{"compound": "Gd4Cu2O", "space_group": "I4/mmm, tetragonal", "method": "DFT-r2SCAN", "states at the Fermi level per eV per atom of its element (Gd 5d)": 1.15, "states at the Fermi level per eV per atom of its element (Gd 4f)": 0.056, "states at the Fermi level per eV per atom of its element (Cu 3d)": 0.080, "states at the Fermi level per eV per atom of its element (O 2p)": 0.032}
{"compound": "AgPtSbO6", "space_group": "P-31c", "method": "DFT-r2SCAN", "states at the Fermi level per eV per atom of its element (Ag 4d)": 0.64, "states at the Fermi level per eV per atom of its element (Pt 5d)": 0.42, "states at the Fermi level per eV per atom of its element (Sb 5s)": 0.006, "states at the Fermi level per eV per atom of its element (Sb 5p)": 0.023, "states at the Fermi level per eV per atom of its element (O 2p)": 0.25}
{"compound": "Ti3VS4", "space_group": "P2/m, monoclinic", "method": "DFT-r2SCAN", "states at the Fermi level per eV per atom of its element (Ti 3d)": 1.15, "states at the Fermi level per eV per atom of its element (V 3d)": 0.62, "states at the Fermi level per eV per atom of its element (S 3p)": 0.065}
{"compound": "MoMn3Pd12", "space_group": "P4/mmm", "method": "DFT-r2SCAN", "states at the Fermi level per eV per atom of its element (Mo 4d)": 1.47, "states at the Fermi level per eV per atom of its element (Mn 3d)": 0.17, "states at the Fermi level per eV per atom of its element (Pd 4d)": 0.54}
{"compound": "Y3RuCu", "space_group": "Pmmn, orthorhombic", "method": "DFT-r2SCAN", "states at the Fermi level per eV per atom of its element (Y 4d)": 0.98, "states at the Fermi level per eV per atom of its element (Ru 4d)": 0.55, "states at the Fermi level per eV per atom of its element (Cu 3d)": 0.099}
{"compound": "SrPb2As2", "space_group": "R-3m, rhombohedral", "method": "r²SCAN+rVV10", "states at the Fermi level per eV per atom of its element (Sr 4d)": 0.001, "states at the Fermi level per eV per atom of its element (Pb 6s)": 0.001, "states at the Fermi level per eV per atom of its element (Pb 6p)": 0.002, "states at the Fermi level per eV per atom of its element (As 4s)": 0.001, "states at the Fermi level per eV per atom of its element (As 4p)": 0.005}
{"compound": "Sc6RhAg", "space_group": "I4/mmm, tetragonal", "method": "DFT-r2SCAN", "states at the Fermi level per eV per atom of its element (Sc 3d)": 0.61, "states at the Fermi level per eV per atom of its element (Rh 4d)": 0.14, "states at the Fermi level per eV per atom of its element (Ag 4d)": 0.072}
{"compound": "Li2PdIn", "space_group": "F-43m", "method": "DFT-r2SCAN", "states at the Fermi level per eV per atom of its element (Pd 4d)": 0.24, "states at the Fermi level per eV per atom of its element (In 5s)": 0.072, "states at the Fermi level per eV per atom of its element (In 5p)": 0.86}
{"compound": "NiMn2Te3", "space_group": "P21/m, monoclinic", "method": "r²SCAN+rVV10", "states at the Fermi level per eV per atom of its element (Ni 3d)": 0.65, "states at the Fermi level per eV per atom of its element (Mn 3d)": 0.18, "states at the Fermi level per eV per atom of its element (Te 5s)": 0.006, "states at the Fermi level per eV per atom of its element (Te 5p)": 0.38}
{"compound": "LaPd9Bi2", "space_group": "P4/mmm, tetragonal", "method": "DFT-r2SCAN", "states at the Fermi level per eV per atom of its element (La 5d)": 0.20, "states at the Fermi level per eV per atom of its element (La 4f)": 0.039, "states at the Fermi level per eV per atom of its element (Pd 4d)": 0.26, "states at the Fermi level per eV per atom of its element (Bi 6s)": 0.026, "states at the Fermi level per eV per atom of its element (Bi 6p)": 0.69}
{"compound": "Hf2Pd3", "space_group": "C2/m, monoclinic", "method": "DFT-r2SCAN", "states at the Fermi level per eV per atom of its element (Hf 5d)": 0.58, "states at the Fermi level per eV per atom of its element (Pd 4d)": 0.13}
{"compound": "Rb2Ir3NbO12", "space_group": "C2, monoclinic", "method": "DFT-r2SCAN", "states at the Fermi level per eV per atom of its element (Ir 5d)": 0.69, "states at the Fermi level per eV per atom of its element (Nb 4d)": 0.061, "states at the Fermi level per eV per atom of its element (O 2p)": 0.16}
{"compound": "La8Ni2Rh", "space_group": "C2/m, monoclinic", "method": "DFT-r2SCAN", "states at the Fermi level per eV per atom of its element (La 5d)": 0.90, "states at the Fermi level per eV per atom of its element (La 4f)": 0.096, "states at the Fermi level per eV per atom of its element (Rh 4d)": 0.16, "states at the Fermi level per eV per atom of its element (Ni 3d)": 0.22}
{"compound": "LaAg2F6", "space_group": "C2/m, monoclinic", "method": "DFT-r2SCAN", "states at the Fermi level per eV per atom of its element (Ag 4d)": 1.18, "states at the Fermi level per eV per atom of its element (La 5d)": 0.028, "states at the Fermi level per eV per atom of its element (La 4f)": 0.007, "states at the Fermi level per eV per atom of its element (F 2p)": 0.18}
{"compound": "alpha-gold monoselenide", "method": "r²SCAN+rVV10", "states at the Fermi level per eV per atom of its element (Au 5d)": 0.044, "states at the Fermi level per eV per atom of its element (Se 4p)": 0.14}
{"compound": "W4Fe3", "space_group": "P6/mmm, hexagonal", "method": "DFT-r2SCAN", "states at the Fermi level per eV per atom of its element (W 5d)": 0.84, "states at the Fermi level per eV per atom of its element (Fe 3d)": 0.91}
{"compound": "Mg2CrGa3", "space_group": "Cmcm, orthorhombic", "method": "DFT-r2SCAN", "states at the Fermi level per eV per atom of its element (Cr 3d)": 0.47, "states at the Fermi level per eV per atom of its element (Ga 4s)": 0.039, "states at the Fermi level per eV per atom of its element (Ga 4p)": 0.25}
{"compound": "Ti6N5", "space_group": "C2/m, monoclinic", "method": "DFT-r2SCAN", "states at the Fermi level per eV per atom of its element (Ti 3d)": 0.72, "states at the Fermi level per eV per atom of its element (N 2p)": 0.083}
{"compound": "La3SnTe2", "space_group": "Immm, orthorhombic", "method": "r²SCAN+rVV10", "states at the Fermi level per eV per atom of its element (La 5d)": 0.52, "states at the Fermi level per eV per atom of its element (La 4f)": 0.092, "states at the Fermi level per eV per atom of its element (Sn 5s)": 0.003, "states at the Fermi level per eV per atom of its element (Sn 5p)": 0.16, "states at the Fermi level per eV per atom of its element (Te 5s)": 0.002, "states at the Fermi level per eV per atom of its element (Te 5p)": 0.052}
{"compound": "Sc3Ni8Ga4", "space_group": "Fm-3m", "method": "DFT-r2SCAN", "states at the Fermi level per eV per atom of its element (Sc 3d)": 0.68, "states at the Fermi level per eV per atom of its element (Ni 3d)": 0.74, "states at the Fermi level per eV per atom of its element (Ga 4s)": 0.038, "states at the Fermi level per eV per atom of its element (Ga 4p)": 0.54}
{"compound": "purple plague (AuAl2)", "space_group": "Fm-3m", "method": "DFT-r2SCAN", "states at the Fermi level per eV per atom of its element (Au 5d)": 0.052, "states at the Fermi level per eV per atom of its element (Al 3p)": 0.33}
{"compound": "V5Zn2C3", "space_group": "R-3m, rhombohedral", "method": "DFT-r2SCAN", "states at the Fermi level per eV per atom of its element (V 3d)": 0.86, "states at the Fermi level per eV per atom of its element (Zn 3d)": 0.021, "states at the Fermi level per eV per atom of its element (C 2p)": 0.044}
{"compound": "AgMnTe3", "space_group": "R-3, rhombohedral", "method": "r²SCAN+rVV10", "states at the Fermi level per eV per atom of its element (Ag 4d)": 0.16, "states at the Fermi level per eV per atom of its element (Mn 3d)": 0.27, "states at the Fermi level per eV per atom of its element (Te 5s)": 0.013, "states at the Fermi level per eV per atom of its element (Te 5p)": 0.68}
{"compound": "TiIrAuZn", "space_group": "P4mm, tetragonal", "method": "DFT-r2SCAN", "states at the Fermi level per eV per atom of its element (Ti 3d)": 1.13, "states at the Fermi level per eV per atom of its element (Ir 5d)": 0.31, "states at the Fermi level per eV per atom of its element (Au 5d)": 0.10, "states at the Fermi level per eV per atom of its element (Zn 3d)": 0.007}
{"compound": "Sc2Ir2O7", "space_group": "Fd-3m, cubic", "method": "DFT-r2SCAN", "states at the Fermi level per eV per atom of its element (Sc 3d)": 0.057, "states at the Fermi level per eV per atom of its element (Ir 5d)": 0.86, "states at the Fermi level per eV per atom of its element (O 2p)": 0.098}
{"compound": "VCr2Ge", "space_group": "P42/mmc", "method": "DFT-r2SCAN", "states at the Fermi level per eV per atom of its element (V 3d)": 0.71, "states at the Fermi level per eV per atom of its element (Cr 3d)": 0.54, "states at the Fermi level per eV per atom of its element (Ge 4s)": 0.008, "states at the Fermi level per eV per atom of its element (Ge 4p)": 0.075}
{"compound": "SrIrPtGe2", "space_group": "P4/nmm, tetragonal", "method": "DFT-r2SCAN", "states at the Fermi level per eV per atom of its element (Sr 4d)": 0.37, "states at the Fermi level per eV per atom of its element (Ir 5d)": 0.27, "states at the Fermi level per eV per atom of its element (Pt 5d)": 0.29, "states at the Fermi level per eV per atom of its element (Ge 4s)": 0.054, "states at the Fermi level per eV per atom of its element (Ge 4p)": 0.34}
{"compound": "LaPtAgAl5", "space_group": "Imm2, orthorhombic", "method": "DFT-r2SCAN", "states at the Fermi level per eV per atom of its element (La 5d)": 0.49, "states at the Fermi level per eV per atom of its element (La 4f)": 0.11, "states at the Fermi level per eV per atom of its element (Pt 5d)": 0.14, "states at the Fermi level per eV per atom of its element (Ag 4d)": 0.059, "states at the Fermi level per eV per atom of its element (Al 3p)": 0.23}
{"compound": "TaRh2Cu", "space_group": "Fm-3m, cubic", "method": "DFT-r2SCAN", "states at the Fermi level per eV per atom of its element (Ta 5d)": 0.33, "states at the Fermi level per eV per atom of its element (Rh 4d)": 0.20, "states at the Fermi level per eV per atom of its element (Cu 3d)": 0.037}
{"compound": "LaPdAlGe2", "space_group": "I-4m2, tetragonal", "method": "DFT-r2SCAN", "states at the Fermi level per eV per atom of its element (La 5d)": 0.91, "states at the Fermi level per eV per atom of its element (La 4f)": 0.20, "states at the Fermi level per eV per atom of its element (Pd 4d)": 0.38, "states at the Fermi level per eV per atom of its element (Al 3p)": 0.28, "states at the Fermi level per eV per atom of its element (Ge 4s)": 0.17, "states at the Fermi level per eV per atom of its element (Ge 4p)": 0.33}
{"compound": "Hf2ZrCo2Pd2As4", "space_group": "Pm, monoclinic", "method": "DFT-r2SCAN", "states at the Fermi level per eV per atom of its element (Hf 5d)": 0.41, "states at the Fermi level per eV per atom of its element (Zr 4d)": 0.40, "states at the Fermi level per eV per atom of its element (Co 3d)": 0.71, "states at the Fermi level per eV per atom of its element (Pd 4d)": 0.14, "states at the Fermi level per eV per atom of its element (As 4s)": 0.011, "states at the Fermi level per eV per atom of its element (As 4p)": 0.12}
{"compound": "Ba6Si2I3Cl", "space_group": "C2/m, monoclinic", "method": "r²SCAN+rVV10", "states at the Fermi level per eV per atom of its element (Ba 5d)": 0.11, "states at the Fermi level per eV per atom of its element (Si 3p)": 0.34, "states at the Fermi level per eV per atom of its element (I 5p)": 0.005, "states at the Fermi level per eV per atom of its element (Cl 3p)": 0.001}